r2SCAN meta-GGA predicts that a two-dimensional crystal of silver fluoride AgF (both in-plane lattice constants changed by +2%) has an IP of 5.6 eV.